Relaxed structures from a DFT study of Zr at the (11-24)[1-100] symmetric tilt grain boundary in hcp Ru

They can include metastable forms and reference structures, such as a clean host or a free molecule. Learned potentials proposed many of the starting structures, and made any amorphous part.

A slab (Ru119Zr, net moment 5.5 μB), relaxed in r2SCAN with the first 20 atoms held:
120
Lattice="4.6836 -6.8859 0 4.6836 6.8859 0 0 0 37.31" pbc="T T F"
Ru 4.282 -0.715 16.455
Ru 2.748 2.728 16.455
Ru 7.431 2.728 16.455
Ru 4.282 6.171 16.455
Ru 5.079 -5.176 17.073
Ru 1.951 -1.733 17.073
Ru 6.635 -1.733 17.073
Ru 5.079 1.71 17.073
Ru 4.288 -2.728 18.237
Ru 2.741 0.715 18.237
Ru 7.425 0.715 18.237
Ru 4.289 4.158 18.237
Ru 5.077 -5.18 19.399
Ru 1.953 -1.737 19.399
Ru 6.638 -1.737 19.399
Ru 5.076 1.706 19.399
Ru 4.279 -0.718 20.015
Ru 2.751 2.725 20.015
Ru 7.434 2.725 20.015
Ru 4.279 6.168 20.015
Ru 4.287 -1.723 6.493
Ru 2.743 1.72 6.493
Ru 7.427 1.72 6.493
Ru 4.287 5.163 6.493
Ru 5.059 -6.206 7.266
Ru 1.97 -2.763 7.265
Ru 6.654 -2.763 7.266
Ru 5.059 0.68 7.266
Ru 4.314 -3.807 7.983
Ru 2.715 -0.365 7.982
Ru 7.399 -0.365 7.982
Ru 4.314 3.079 7.983
Ru 5.087 -1.439 8.863
Ru 1.944 2.004 8.863
Ru 6.628 2.004 8.863
Ru 5.087 5.447 8.863
Ru 4.294 -5.95 9.701
Ru 2.736 -2.508 9.701
Ru 7.42 -2.508 9.701
Ru 4.294 0.935 9.701
Ru 5.073 -3.574 10.541
Ru 1.957 -0.13 10.541
Ru 6.641 -0.13 10.541
Ru 5.073 3.312 10.541
Ru 4.295 -1.192 11.364
Ru 2.735 2.251 11.364
Ru 7.418 2.251 11.364
Ru 4.295 5.694 11.364
Ru 5.087 -5.691 12.215
Ru 1.944 -2.248 12.215
Ru 6.628 -2.248 12.215
Ru 5.086 1.194 12.215
Ru 4.302 -3.312 13.053
Ru 2.728 0.131 13.053
Ru 7.412 0.131 13.053
Ru 4.302 3.574 13.053
Ru 5.075 -0.923 13.898
Ru 1.955 2.52 13.898
Ru 6.639 2.52 13.898
Ru 5.075 5.963 13.898
Ru 4.259 -5.429 14.676
Ru 2.771 -1.987 14.676
Ru 7.454 -1.987 14.677
Ru 4.259 1.456 14.676
Ru 5.048 -3.056 15.612
Ru 1.982 0.387 15.612
Ru 6.666 0.386 15.612
Ru 5.048 3.83 15.612
Ru 5.046 -3.054 20.852
Ru 1.985 0.389 20.855
Ru 6.669 0.391 20.851
Ru 5.045 3.832 20.855
Ru 4.258 -5.438 21.795
Ru 2.772 -1.993 21.797
Ru 7.458 -1.994 21.797
Ru 4.26 1.448 21.798
Ru 5.078 -0.929 22.573
Ru 1.957 2.511 22.573
Ru 6.64 2.515 22.573
Ru 5.076 5.954 22.576
Ru 4.304 -3.316 23.423
Ru 2.728 0.124 23.429
Ru 7.414 0.116 23.433
Ru 4.302 3.56 23.437
Ru 5.084 -5.68 24.245
Ru 1.947 -2.242 24.242
Ru 6.634 -2.242 24.245
Ru 5.084 1.202 24.246
Ru 4.295 -1.2 25.105
Ru 7.423 2.246 25.109
Ru 2.739 2.251 25.107
Ru 4.298 5.688 25.116
Ru 5.083 -3.571 25.924
Ru 1.958 -0.131 25.943
Ru 6.644 -0.138 25.929
Ru 5.076 3.311 25.932
Ru 4.306 -5.954 26.786
Ru 2.737 -2.52 26.766
Ru 7.415 -2.531 26.778
Ru 4.292 0.933 26.79
Ru 5.075 -1.43 27.577
Ru 1.958 1.996 27.626
Ru 6.636 2.001 27.59
Ru 5.078 5.459 27.612
Ru 4.315 -3.841 28.445
Ru 7.434 -0.385 28.441
Ru 2.753 -0.401 28.464
Ru 4.286 3.05 28.459
Ru 5.035 -6.224 29.345
Ru 1.994 -2.755 29.255
Ru 6.595 -2.723 29.265
Ru 5.079 0.7 29.295
Ru 4.319 -1.664 30.045
Ru 7.436 1.719 30.043
Ru 4.27 5.13 30.077
Zr 2.686 1.776 30.448
Ru 6.674 -0.668 30.818
Ru 5.214 2.806 30.837
Ru 4.853 -3.984 30.889
Ru 1.896 -0.805 30.854

A slab (Ru119Zr, net moment 5.1 μB), relaxed in r2SCAN with the first 20 atoms held:
120
Lattice="4.6836 -6.8859 0 4.6836 6.8859 0 0 0 37.31" pbc="T T F"
Ru 4.282 -0.715 16.455
Ru 2.748 2.728 16.455
Ru 7.431 2.728 16.455
Ru 4.282 6.171 16.455
Ru 5.079 -5.176 17.073
Ru 1.951 -1.733 17.073
Ru 6.635 -1.733 17.073
Ru 5.079 1.71 17.073
Ru 4.288 -2.728 18.237
Ru 2.741 0.715 18.237
Ru 7.425 0.715 18.237
Ru 4.289 4.158 18.237
Ru 5.077 -5.18 19.399
Ru 1.953 -1.737 19.399
Ru 6.638 -1.737 19.399
Ru 5.076 1.706 19.399
Ru 4.279 -0.718 20.015
Ru 2.751 2.725 20.015
Ru 7.434 2.725 20.015
Ru 4.279 6.168 20.015
Ru 4.287 -1.723 6.493
Ru 2.744 1.72 6.493
Ru 7.427 1.72 6.493
Ru 4.287 5.163 6.493
Ru 5.059 -6.206 7.266
Ru 1.97 -2.763 7.266
Ru 6.654 -2.763 7.266
Ru 5.059 0.68 7.266
Ru 4.314 -3.807 7.983
Ru 2.715 -0.365 7.982
Ru 7.399 -0.365 7.982
Ru 4.314 3.078 7.983
Ru 5.087 -1.439 8.863
Ru 1.944 2.004 8.863
Ru 6.628 2.004 8.863
Ru 5.087 5.447 8.863
Ru 4.294 -5.951 9.701
Ru 2.736 -2.508 9.701
Ru 7.42 -2.508 9.701
Ru 4.294 0.935 9.701
Ru 5.073 -3.574 10.541
Ru 1.957 -0.13 10.541
Ru 6.641 -0.13 10.541
Ru 5.073 3.312 10.542
Ru 4.295 -1.192 11.364
Ru 2.735 2.251 11.364
Ru 7.418 2.251 11.364
Ru 4.295 5.694 11.364
Ru 5.087 -5.691 12.215
Ru 1.944 -2.248 12.215
Ru 6.628 -2.248 12.215
Ru 5.086 1.194 12.215
Ru 4.302 -3.312 13.053
Ru 2.729 0.132 13.053
Ru 7.412 0.131 13.053
Ru 4.302 3.574 13.053
Ru 5.075 -0.923 13.898
Ru 1.955 2.52 13.898
Ru 6.639 2.52 13.898
Ru 5.075 5.963 13.898
Ru 4.259 -5.43 14.676
Ru 2.771 -1.987 14.677
Ru 7.455 -1.987 14.677
Ru 4.259 1.457 14.676
Ru 5.048 -3.056 15.612
Ru 1.982 0.387 15.612
Ru 6.666 0.386 15.612
Ru 5.048 3.83 15.612
Ru 5.047 -3.054 20.856
Ru 1.984 0.387 20.855
Ru 6.668 0.389 20.854
Ru 5.046 3.832 20.855
Ru 4.26 -5.436 21.795
Ru 2.774 -1.991 21.795
Ru 7.456 -1.992 21.796
Ru 4.26 1.449 21.797
Ru 5.075 -0.932 22.577
Ru 1.957 2.513 22.579
Ru 6.638 2.514 22.576
Ru 5.077 5.956 22.575
Ru 4.305 -3.315 23.428
Ru 2.727 0.125 23.429
Ru 7.411 0.127 23.421
Ru 4.304 3.568 23.427
Ru 5.085 -5.68 24.241
Ru 1.945 -2.249 24.249
Ru 6.631 -2.239 24.242
Ru 5.086 1.2 24.247
Ru 4.301 -1.2 25.121
Ru 2.735 2.246 25.11
Ru 7.421 2.245 25.109
Ru 4.293 5.692 25.109
Ru 5.08 -3.583 25.939
Ru 1.955 -0.129 25.939
Ru 6.629 -0.128 25.928
Ru 5.076 3.309 25.938
Ru 4.303 -5.949 26.772
Ru 2.73 -2.515 26.766
Ru 7.411 -2.507 26.781
Ru 4.303 0.929 26.758
Ru 5.087 -1.437 27.631
Ru 1.949 1.998 27.608
Ru 6.63 1.988 27.609
Ru 5.076 5.451 27.592
Ru 4.286 -3.834 28.434
Ru 2.742 -0.375 28.449
Ru 7.421 -0.382 28.462
Ru 4.287 3.071 28.451
Ru 5.035 -6.204 29.325
Ru 6.649 -2.768 29.323
Ru 1.962 -2.735 29.282
Ru 5.052 0.68 29.307
Ru 4.351 5.16 30.046
Ru 4.272 -1.751 30.056
Ru 2.734 1.742 30.083
Ru 7.394 1.823 30.091
Ru 5.055 -4.117 30.813
Ru 1.964 -0.652 30.82
Ru 5.075 2.765 30.814
Zr 6.723 -0.634 31.016
